DFT-LDA gives HfTa2Nb3C6 (P4/mmm) (remark: doubtful: it includes the strain energy of another functional's geometry) an enthalpy of formation of -0.70 eV per atom.